DFT results

amorphous SiO2 after drying, with exposed, strained Si and a free OH coverage of 1.4 per nm², reaction O-H* + Ru(tmm)(CO)3 → O-Ru(CO)3(tmm·H)* (Ru(tmm)(CO)3 = tricarbonyl(trimethylenemethane)ruthenium), 1.45 nm² periodic slab model
functional: rev-vdW-DF2//r²SCAN+rVV10
remark: r2SCAN+rVV10 missed its lab check on barriers; a lower path may exist; one patch of a glass that a learned potential made; the saddle covers only part of the step; the saddle may be that of another motion; the slab has a lower form
activation barrier (from the adsorbed state): 0.83 eV
transition-state energy (relative to the separated reactants): 0.28 eV

Zr in place of one Sc atom 0.2 Å below the Al/Sc-terminated Al3Sc(111) surface
functional: rev-vdW-DF2
height of Zr above the clean surface's top atoms: -0.34 Å
displacement of Zr from the lattice site: 0.10 Å
distance from Zr to the nearest Al: 2.78 Å
Bader charge of Zr: 0.76 e
largest displacement of a host atom: 0.03 Å